Simulation summary

We ran r²SCAN+rVV10 on single Cu atom on freestanding pristine monolayer GaSe (at its energetically most favourable site) and found that its out-of-plane distance from the centre plane of the sheet is 0.12 Å, its q_Bader(Cu) is 0.14 e, its Hirshfeld magnetic moment of Cu is 0.07 μB, its net spin moment is 1 μB, its r_min(Cu–Se) is 2.34 Å and its r_min(Cu–Ga) is 2.36 Å.

When single vanadium adatom on suspended monolayer PtS₂ (1T polytype) without defects (at its landing site) is calculated with r²SCAN+rVV10 (remark: this method missed its lab check), the out-of-plane distance from the centre plane of the sheet is 0.62 Å.

We ran r²SCAN+rVV10 on one Cr adatom on freestanding perfect h-BN monolayer with the in-plane lattice expanded by 4% biaxially (at its landing site) (remark: this method missed its lab check) and found that its out-of-plane distance from the centre plane of the sheet is 2.50 Å.

When one Ir atom on free-standing monolayer 1H-MoS2 with a 21.8° tilt boundary of pentagons and heptagons, with S-S bonds (at the transition state for passing through) is calculated with r²SCAN+rVV10 (remark: the path didn't fully converge), the out-of-plane distance from the centre plane of the sheet is 0.59 Å, the q_Bader(Ir) is 0.13 e, the r_min(Ir–S) is 2.26 Å, the r_min(Ir–Mo) is 2.65 Å and the E_def(sheet) is 2.72 eV.